{"compound": "amorphous InGaZnO4", "system": "In atom (with a share of the trapped electrons; neighbours O at 2.15, 2.25, 2.29 and 2.31 Å; nearest metal Zn at 2.88 Å; 2.98 Å from the defect) at interstitial H (charge -1; as a hydroxyl; nearest metals Zn at 2.3 Å, Ga at 2.3 Å, Ga at 2.5 Å, Ga at 2.6 Å and Zn at 2.9 Å)", "method": "DFT (r2SCAN)", "remark": "a learned potential made the glass; it may ionize in a larger cell; metals trap two of the electrons, and in HSE06 such forms are almost never as stable as charge +1", "defect-induced increase in the s-electron population of the atom's sphere": 0.21}